DFT results

Sc5GeS4(001) [#87], film thickness 10.4 Å by DFT-HSE06 (remark: doubtful: it includes the strain energy of another functional's geometry) → specific surface energy 0.6 J m-2
SrPdSi3(100) [#107], film thickness 6.4 Å by DFT-r2SCAN → mean nearest-neighbour distance 2.588 Å, extent of the slab's atomic coordinates along the surface normal 4.482 Å, smallest interatomic separation 2.369 Å
MnNi3S4 [#215], substitutional Se impurity at the S site (SeS), 1/16 substitution by DFT-PBEsol → DOS within ~0.4 eV of E_F 0.577 states/eV per atom
HfNbSn2S8 [Pm] by DFT (LDA) (remark: doubtful: it includes the strain energy of another functional's geometry) → formation enthalpy -0.9 eV atom⁻¹